Computed values

With LDA, we obtain for Ca2HgGe in Fm-3m, No. 225 a wavenumber of the lowest-lying optical phonon at the Brillouin zone centre (negative if imaginary) of 73.10 cm^-1.
With HSE06, we obtain for In4AlP4As in Imm2, No. 44 a wavenumber of the lowest-lying optical phonon at the Brillouin zone centre (negative if imaginary) of 54.02 cm^-1.